Calculated properties

F1 La2 N1 Se1 (C2/m, No. 12) / r2SCAN (remark: doubtful) / hole effective mass mh* harmonically averaged over directions: 1.657 mₑ
K3AgAu2Cl6 (C2/m) / HLE16 (remark: doubtful) / hole effective mass mh* harmonically averaged over directions: 3.406 mₑ
Al2 O6 Sn1 Sr1 (R-3, No. 148) / HLE17 / hole effective mass mh* harmonically averaged over directions: 2.602 mₑ
chalcopyrite CdSiSb2 / r2SCAN / hole effective mass mh* harmonically averaged over directions: 0.091 mₑ
Al4 As1 P2 Sb1 (Amm2, No. 38) / PBEsol / hole effective mass mh* harmonically averaged over directions: 0.259 mₑ / VRH shear modulus G: 38.57 GPa / Young's modulus E in the Hill approximation: 98.26 GPa / Poisson's ratio νH in the Hill approximation: 0.274 / hardness (Vickers, empirical estimate): 5.824 GPa
SrMg2P2 (I4/mmm) / SOGGA11 / hole effective mass mh* harmonically averaged over directions: 0.497 mₑ / stiffness matrix element C11: 106.4 GPa / stiffness matrix element C12: 6.13 GPa / stiffness matrix element C13: 17.04 GPa / stiffness matrix element C33: 72.86 GPa
Ba1 Hg1 K1 Sb1 (F-43m, No. 216) / r2SCAN / hole effective mass mh* harmonically averaged over directions: 0.417 mₑ
Cu2 S1 Si1 Te3 Zn1 (Cm, No. 8) / PBEsol (remark: doubtful: the gap is so narrow that the bands may be inverted) / hole effective mass mh* harmonically averaged over directions: 0.193 mₑ
O4 Pb3 Sr1 (Cmmm, No. 65) / r2SCAN (remark: doubtful: the gap is so narrow that the bands may be inverted) / hole effective mass mh* harmonically averaged over directions: 0.097 mₑ
Al2 N1 P1 (P3m1, No. 156) / mBJ (remark: doubtful) / hole effective mass mh* harmonically averaged over directions: 0.457 mₑ
MgAgGaTe3 (Cm) / rSCAN (remark: doubtful) / hole effective mass mh* harmonically averaged over directions: 0.602 mₑ
Ca1 F6 In1 V1 (P312, No. 149) / r2SCAN+rVV10 / hole effective mass mh* harmonically averaged over directions: 2.572 mₑ / largest on-site spin moment: 1.646 μ_B
Ba2Ag2SeTeBr2 (P4mm) / MN12-L / hole effective mass mh* harmonically averaged over directions: 0.888 mₑ
Li3CuCl4 (I-42m) / mBEEF (remark: doubtful) / hole effective mass mh* harmonically averaged over directions: 7.573 mₑ
MgCd2BeS4 (Pm) / r2SCAN / hole effective mass mh* harmonically averaged over directions: 0.618 mₑ
Na1 Rb1 S4 Sc2 (P-6m2, No. 187) / PBEsol / hole effective mass mh* harmonically averaged over directions: 0.555 mₑ / VRH shear modulus G: 31.13 GPa / Young's modulus E in the Hill approximation: 78.22 GPa / stiffness matrix element C11: 104.2 GPa / stiffness matrix element C12: 32.30 GPa
Ag2 K1 P1 Se4 (I-42m, No. 121) / PBEsol (remark: doubtful: the gap is so narrow that the bands may be inverted) / hole effective mass mh* harmonically averaged over directions: 0.452 mₑ
Cu1 Ge1 Ir1 S4 (Imma, No. 74) / SOGGA / hole effective mass mh* harmonically averaged over directions: 0.524 mₑ
Ge1 Li2 Mg1 S2 Se2 (C2, No. 5) / PBEsol (remark: doubtful) / hole effective mass mh* harmonically averaged over directions: 0.720 mₑ
Cd2 K1 Rb1 S4 Sr1 (Cm, No. 8) / PBEsol (remark: doubtful) / hole effective mass mh* harmonically averaged over directions: 1.013 mₑ
Bi1 La1 Li2 S4 (P2/m, No. 10) / PBEsol / hole effective mass mh* harmonically averaged over directions: 0.384 mₑ / VRH shear modulus G: 23.98 GPa / Young's modulus E in the Hill approximation: 61.21 GPa / max. Γ phonon freq. (computed cell): 273.4 1/cm / Poisson's ratio νH in the Hill approximation: 0.276 / longitudinal wave velocity of the polycrystalline aggregate: 4.049 km/s
Ag2 Ge1 Se2 Te1 (Cmc21, No. 36) / r2SCAN / hole effective mass mh* harmonically averaged over directions: 0.143 mₑ
In1 N4 Sc1 Y2 (Cmmm, No. 65) / PBEsol / hole effective mass mh* harmonically averaged over directions: 0.369 mₑ / VRH shear modulus G: 116.3 GPa / Young's modulus E in the Hill approximation: 286.4 GPa / Poisson's ratio νH in the Hill approximation: 0.231 / longitudinal wave velocity of the polycrystalline aggregate: 7.318 km/s
Ba2AgN (R3m) / r2SCAN / hole effective mass mh* harmonically averaged over directions: 0.761 mₑ
Cu2CdSiS2Te2 (C2) / r2SCAN+D3(BJ)-ATM / hole effective mass mh* harmonically averaged over directions: 0.300 mₑ
Ag1 Ba2 Cu1 F2 Te2 (P-4m2, No. 115) / LDA / hole effective mass mh* harmonically averaged over directions: 0.440 mₑ
I1 La1 Pt1 (P-3m1, No. 164) / LDA / hole effective mass mh* harmonically averaged over directions: 0.694 mₑ
Cd4MgSe4Te (Imm2) / HISS (remark: doubtful) / hole effective mass mh* harmonically averaged over directions: 0.386 mₑ
Al2 S1 Se1 Te1 (Cc, No. 9) / r2SCAN / hole effective mass mh* harmonically averaged over directions: 0.655 mₑ
InAl3As4 (Pm) / GLLB-SC / hole effective mass mh* harmonically averaged over directions: 0.299 mₑ
ordered Cd0.25Mg0.75O (Cmmm, No. 65) / r2SCAN (remark: doubtful) / hole effective mass mh* harmonically averaged over directions: 1.371 mₑ
As1 Ca1 S3 (R-3, No. 148) / SG4 / hole effective mass mh* harmonically averaged over directions: 1.804 mₑ